optB88-vdW gives Mo2WSnS8 [Amm2] a theoretical energy gap of 0.0 eV.

MACE-MPA-0 (machine-learned potential) predicts that monoclinic Co3MnPd2 [No. 12] has a compression modulus of 157 GPa.

MACE-MPA-0 (machine-learned potential) predicts that trigonal Ba3CoIr2La6 [No. 162] has a mean atomic volume of 39 Å³/atom.

HSE06 gives Cu5PtNi2 [I4/mmm] a ΔH_f of 0.0 eV/atom.